First-principles data

SnTaS<sub>4</sub> in P-6m2 by PBE+D3(BJ) => lowest q = 0 optical phonon frequency ν<sub>opt</sub> (minus sign if imaginary) -25.79 cm^-1
GeSSe, 2D slab, -3% in-plane biaxial strain by MACE-MPA-0 (machine-learned potential) => lowest q = 0 optical phonon frequency ν<sub>opt</sub> (minus sign if imaginary) 132.1 cm^-1
ordered GaSe<sub>0.875</sub>S<sub>0.125</sub> in P3m1, (0001) biaxial strain, ε = +0.5% by PBE+D3(BJ) => volume 24.2 A^3/atom
ordered Sn<sub>0.5</sub>Ge<sub>0.5</sub>STe<sub>0.25</sub>Se<sub>0.75</sub>, 2D slab, -1.6% in-plane biaxial strain by GGA-PBEsol => theoretical band-gap energy 0.00 eV
AlIn<sub>2</sub>Sb<sub>3</sub> in P3m1 by MACE-MPA-0+D3(BJ) (machine-learned potential) (remark: without LO-TO splitting) => highest-frequency Γ mode without LO–TO splitting 295 cm^-1
TaTiCa<sub>2</sub>O<sub>6</sub> in P4/mmm by MACE-MPA-0 (machine-learned potential) => lowest q = 0 optical phonon frequency ν<sub>opt</sub> (minus sign if imaginary) -84.28 cm^-1
NaCuMgTe2 in P-4m2 by SCAN => effective mass of electrons 0.15 m_0
ZrAl<sub>2</sub>O<sub>5</sub> in Cmcm by GGA-PBEsol => volume 11.1 A^3/atom
WSSe in P-3m1, +2% uniaxial strain along [11-20], other dimensions held by GFN1-xTB (tight binding) => direction-averaged hole mass m<sub>h</sub> (harmonic mean) 0.702 m_0, strain energy E<sub>s</sub> 4.071 meV atom⁻¹, uniaxial stress (tension positive) 3.535 GPa
SnCuAg<sub>2</sub> in Pmm2 by RPBE => electronic density of states near the Fermi level (within about 0.2 eV) 0.282 states/eV per atom
BiFeSrPbO<sub>6</sub> in F-43m by CHGNet 0.3.0 (machine-learned potential) (remark: not the ground state) => volume 14.0 A^3/atom
ordered Sn<sub>0.25</sub>Si<sub>0.75</sub> in P-4m2, (110) biaxial strain, ε = -1% by SevenNet-0 (machine-learned potential) => strain energy E<sub>s</sub> 1.513 meV atom⁻¹, mean in-plane normal stress in the tension-positive convention -1.053 GPa